Computed values

compound, space group, case, method, result, expt.
hexagonal MnS, P6_3/mmc, at 5 GPa, PBEsol, average Fermi velocity 2.627 10⁵ m/s; maximum site-projected spin moment 3.317 μ_B, "MnS (α, Fm-3m) at ambient pressure: ordered moment 5 μB (for Mn, low temperature, neutron diffraction)"
orthorhombic PbCl2, -, -1.6% uniaxial strain along [100], PBEsol, ε_s 29, "unstrained PbCl2 (Pnma): static permittivity 33.5 (273 K, 0.5-3 MHz)"